First-principles data

formula	space group	case	functional	remark	result
gas-phase dissociative electron attachment e⁻ + Nb(O)Me → NbMe + O⁻	-	-	B2GP-PLYP-D3(BJ)//ωB97X-D3(BJ)	not checked against measurements	thermodynamic threshold (T = 0 K) 6.43 eV
Si0.5Ge0.5(100)-(2×1), with one Cl on each dimer atom	-	etch step (*Si)SiCl3 + *Ge-Cl → *Si-*Ge + SiCl4(g), where the two that stay were already bonded before the step (SiCl4 leaving, with a neighbour's Cl; once the site has reacted with 2 HCl), 1.22 nm² cell	HSE06-D3(BJ)//r²SCAN+rVV10	not checked against measurements; includes the strain of a crowded layer; one random arrangement of the alloy	reaction energy with the adsorbed products as the final state 0.38 eV
SiO2(101) (α-cristobalite, 4.9 F/nm²)	-	etch step (*O)2SiF2 + COF2(g) → (*O)SiF3 + *OCOF (COF2 breaking the Si-O back bond; once the site has reacted with 1 HF), 1.63 nm² supercell	rev-vdW-DF2//r²SCAN+rVV10	r2SCAN+rVV10 missed its lab check on barriers	E_act (adsorbed reactants → TS) 1.73 eV; transition-state energy relative to the separated reactants 1.51 eV; reverse activation energy 1.63 eV; ΔE‡_overall (maximum of E_j − E_i with state j after state i) 1.73 eV
reaction Al(hfac)Cl* → AlCl* + hfac* on Al-terminated θ-CuAl2(001)	-	hfac: hexafluoroacetylacetonate	optB88-vdW//rev-vdW-DF2	this method puts whole depositions too far uphill; the surface itself rearranges	ΔE_rxn (species adsorbed separately) 0.27 eV
gas-phase dissociative electron attachment e⁻ + HfCl2(NEt2) → HfCl(NEt2)⁻ + Cl	-	-	PBE0-D3(BJ)//ωB97X-D3(BJ)	not checked against measurements	thermodynamic threshold (T = 0 K) 4.71 eV
amorphous Si36F8O68 representing fluorosilicate glass (SiOF) with 7 at.% F	-	reaction Si-O + HCl → Si-Cl + H-O of one molecule with one Si-O bond, at one 1.59 Å bond picked as typical, with the attacked Si bonded to 1 F and 3 O, and the leaving O to 2 Si at an angle of 153° to the bond, in the product	r²SCAN+rVV10	the glass is a bond-switching model; the attacked bond doesn't fully break	QTAIM charge of the attacked Si center 3.21 e; Bader charge of the leaving oxygen -1.52 e; Bader charge of the molecule-derived Cl -0.75 e; Bader charge of the transferred hydrogen 0.69 e
amorphous oxide of In and Ga in the atomic ratio 1:1	-	In atom (bonded to 5 O; 2.65 Å from the defect) at interstitial H (charge +1; as a hydroxyl; nearest metals In at 2.7 Å, Ga at 2.7 Å, In at 2.7 Å, Ga at 2.8 Å and In at 2.9 Å)	r²SCAN	not checked against measurements; a learned potential made the glass; includes a lasting rearrangement of the glass; without the cell's charged background, about 0.2 eV higher per unit of positive charge; with the core hole its sign may differ	initial-state ΔBE(In 1s) vs. the In mean in the defect-free film 0.20 eV; initial-state contribution to the In 1s binding energy shift, referenced to the same atom with no defect present 0.16 eV
Cl + Ni system (two neutral atoms in free space)	-	lowest electronic state found, unrestricted calculation	scalar-relativistic r²SCAN	-	net number of unpaired electrons at 1.1 Å 1; net number of unpaired electrons at 1.2 Å 1; net number of unpaired electrons at 1.3 Å 1; net number of unpaired electrons at 1.4 Å 1; net number of unpaired electrons at 1.5 Å 1; net number of unpaired electrons at 1.6 Å 1
non-crystalline TiO2 with 4.1 surface OH groups per square nanometer	-	tricarbonyl(trimethylenemethane)ruthenium adsorbed, 1.46 nm² surface unit cell	optB88-vdW//r²SCAN+rVV10	not checked against measurements; one patch of a glass that a learned potential made	molecular E_ads, negative for exothermic adsorption -0.98 eV
Si(110), each top Si atom capped by one H, after adsorption of 4.8 H nm⁻²	-	surface unit cell of 1.25 nm²	HSE06//r²SCAN+rVV10	a rebuilt layer, which a real surface needn't reach; r2SCAN+rVV10 missed its lab check on level shifts	highest occupied state of the slab's upper half relative to the vacuum level -5.15 eV; LUMO level of the upper half of the slab relative to vacuum -3.43 eV
polar o-Hf0.5Zr0.5O2 with 12.5% of the cations replaced by Ce	-	no applied stress, one quasirandom Hf14Zr14Ce4O64 supercell, single-domain homogeneous reversal, Pbcm-mediated, O crossing from one side of the cation planes to the other	GGA-PBEsol	not checked against measurements	transition-state energy for polarization switching, relative to the initial polar state 148.8 meV per formula unit; energy of the switched state referenced to the as-built state, dopants staying on the same sites 0.2 meV per formula unit; ½ΔP on switching, c-axis component 71.1 μC cm⁻²
gas-phase dissociative ionization e⁻ + GaMe(NiPr2) → Ga(NiPr2) + CH3⁺ + 2 e⁻	-	-	B2GP-PLYP-D3(BJ)//ωB97X-D3(BJ)	not checked against measurements	thermodynamic threshold (T = 0 K) 10.78 eV
O vacancy near the interface of the (001) face of monoclinic HfO2 on amorphous SiO2	-	0.6 Å into the amorphous SiO2 from interface 1, total charge 0, reaction: the O vacancy + H2 → 2 H on its cations	r²SCAN+rVV10 + transition-state theory with a kT/h prefactor	one path at one site in one model; a lower spin state wasn't relaxed; not checked against measurements	log10 of the ZPE-corrected forward rate constant in s⁻¹ at 125 °C 8.3; log10 of the ZPE-corrected forward rate constant in s⁻¹ at 400 °C 10.4; log10(k_reverse [s⁻¹]) at 125 °C, incl. ZPE -9.4; log10(k_reverse [s⁻¹]) at 400 °C, incl. ZPE 0.0
In2O3 in the amorphous phase	-	In atom (bonded to 6 O; 3.82 Å from the defect) at interstitial H (charge +1; as a hydroxyl; nearest metals In at 2.5 Å, In at 2.6 Å, In at 2.9 Å, In at 3.1 Å and In at 3.3 Å)	r²SCAN	such values missed their lab check, which had only other elements; a learned potential made the glass; the structure isn't a minimum in HSE06	quadrupole coupling constant C_Q of ¹¹⁵In -184 MHz; asymmetry η_Q of the quadrupole coupling tensor 0.71
an adlayer of Al(CH3) on Ir(111)	-	1.03 nm² cell	r²SCAN+rVV10//rev-vdW-DF2	not checked against measurements	E_f per adsorbate at 1.0 nm⁻² (average, referenced to Al(s), CH4(g) and H2(g)) -1.77 eV; E_f per adsorbate at 2.9 nm⁻² (average, referenced to Al(s), CH4(g) and H2(g)) -1.82 eV; E_f per adsorbate at 3.9 nm⁻² (average, referenced to Al(s), CH4(g) and H2(g)) -1.84 eV; E_f per adsorbate at 5.8 nm⁻² (average, referenced to Al(s), CH4(g) and H2(g)) -1.83 eV; E_f per adsorbate at 6.8 nm⁻² (average, referenced to Al(s), CH4(g) and H2(g)) -1.82 eV; E_f per adsorbate at 8.7 nm⁻² (average, referenced to Al(s), CH4(g) and H2(g)) -1.63 eV
Sn in place of one Al atom in the top plane of the Al-terminated Al3Ti(110) surface	-	-	r²SCAN+rVV10 on rescaled rev-vdW-DF2 geometries	the same calculation in rev-vdW-DF2 missed its lab check on pure metals	formation energy of substitutional Sn on the Al site (relative to bulk solid α-Sn and Al) -0.43 eV; solute segregation energy (zero at the corresponding site 5.4 Å deep, negative where this site is more stable) -0.86 eV
ditantalum nitride (Ta2N)	P-31m, No. 162	one O atom captured by the Ta monovacancy, O coordinated by 5 Ta and 2 N, vacancy formation energy included, O referenced to O2 gas and removed Ta to elemental Ta	r²SCAN+rVV10 on rescaled r²SCAN geometries	not checked against measurements	solution energy without ZPE correction -0.81 eV; energy of solution corrected for zero-point vibrations using r2SCAN frequencies -0.77 eV
gas-phase dissociation SiMe(NH2)2⁺ → Si(NH2)2⁺ + CH3	-	-	ωB97M-V//ωB97X-D3(BJ)	not checked against measurements	dissociation energy D_0 4.52 eV
gas-phase protolysis Ir(acac)(CO)2 + CH3OH → Ir(CH3O)(CO)2 + Hacac	-	Hacac: acetylacetone (enol), acac: acetylacetonate	PW6B95-D3(BJ)//ωB97X-D3(BJ)	the same calculation in ωB97M-V missed its lab check on activation energies; the saddle lies below the separated products	enthalpy of activation at 298 K (singlet pathway, from separated reactants) 69.7 kJ/mol
clean copper (111) surface	-	trichloro(cyclopentadienyl)hafnium adsorbed, cell footprint 0.88 nm², gas pressure set to 10 Pa	transition-state theory on r²SCAN+rVV10	-	log10 of the equilibrium fractional coverage by the intact molecule at 250 °C, ignoring reactions -3.4
gas-phase dissociation BMe(NMe2) → B(NMe2) + CH3	-	-	CCSD(T)//ωB97X-D3(BJ)	not checked against measurements	ΔE_diss(0 K) 2.80 eV
reaction Co(CH3CH(CH2)CH3)Cl* + H* → CoCl* + CH3CH(CH3)CH3* on Al/Co-terminated CoAl(110)	-	-	harmonic transition-state theory on optB88-vdW//rev-vdW-DF2	the same calculation in rev-vdW-DF2 missed its lab check on barriers; the program warned about an electronic state	log10 k_fwd (s⁻¹ per site, unit coverages) at 200 °C 4.5; log10 k_fwd (s⁻¹ per site, unit coverages) at 300 °C 6.2; log10 k_fwd (s⁻¹ per site, unit coverages) at 400 °C 7.4; 300 °C reverse rate constant per site at unit coverages, log10(k/s⁻¹) 2.4
SiO2/Si(001) (model 3)	-	Si dangling bond (backed by three Si, a centre of the Pb family) with B in place of the Si near the interface, 0.9 Å deep in Si, measured from interface 1	HISS	one site in one model; the same calculation in HSE06 missed its lab check	(0/-1) charge transition level above the Si VBM 1.36 eV
step Si3H8* + F* → SiH3SiH2SiH2* + HF* on the Si-terminated (111) facet of the C54 phase of TiSi2	-	-	harmonic transition-state theory on optB88-vdW//rev-vdW-DF2	the same calculation in rev-vdW-DF2 missed its lab check on barriers	log10 k_fwd (s⁻¹ per site, unit coverages) at 200 °C -3.4; log10 k_fwd (s⁻¹ per site, unit coverages) at 300 °C -0.5; log10 k_fwd (s⁻¹ per site, unit coverages) at 400 °C 1.4; 300 °C reverse rate constant per site at unit coverages, log10(k/s⁻¹) 6.7